DFT results

Compound, Space group, Theory, Result
(NH4)2MgF4, P21/c, r2SCAN+rVV10 shifted to the HSE06 gap, refractive index at long wavelengths 1.43; electronic permittivity 2.05; refractive index at 589 nm 1.44; birefringence at long wavelengths 0.014; birefringence at 589 nm 0.014; Abbe number 110
RbCoSeCl6, P1, r2SCAN+U+rVV10 shifted to the HSE06 gap, refractive index at long wavelengths 2.00; electronic permittivity 4.01; refractive index at 589 nm 2.71; birefringence at long wavelengths 0.099; birefringence at 589 nm 1.613; onset of direct absorption at 1 per μm 1.73 eV
K2Gd4Cu4S9, C2/m, r2SCAN shifted to the HSE06 gap, refractive index at long wavelengths 2.50; electronic permittivity 6.25; refractive index at 589 nm 2.72; birefringence at long wavelengths 0.114; birefringence at 589 nm 0.163; onset of direct absorption at 1 per μm 2.68 eV
ZnBeTe2, Cm, r2SCAN+rVV10 shifted to the HSE06 gap, refractive index at long wavelengths 2.68; electronic permittivity 7.16; refractive index at 589 nm 2.87; birefringence at long wavelengths 0.024; birefringence at 589 nm 0.030; Abbe number 12
Nd3GaO6, Cmc21, r2SCAN shifted to the HSE06 gap, refractive index at long wavelengths 1.95; electronic permittivity 3.79; refractive index at 589 nm 1.98; birefringence at long wavelengths 0.023; birefringence at 589 nm 0.025; Abbe number 42
C12H19NNiSi, P-1, r2SCAN+rVV10 shifted to the HSE06 gap, refractive index at long wavelengths 1.77; electronic permittivity 3.13; refractive index at 589 nm 1.82; birefringence at long wavelengths 0.220; birefringence at 589 nm 0.269; Abbe number 21
YbHCl, P4/nmm, r2SCAN shifted to the HSE06 gap, refractive index at long wavelengths 2.13; electronic permittivity 4.56; refractive index at 589 nm 2.27; birefringence at long wavelengths 0.068; birefringence at 589 nm 0.110; onset of direct absorption at 1 per μm 2.63 eV
Hf3O3N2, Cm, r2SCAN shifted to the HSE06 gap, refractive index at long wavelengths 2.19; electronic permittivity 4.81; refractive index at 589 nm 2.25; birefringence at long wavelengths 0.146; birefringence at 589 nm 0.175; Abbe number 28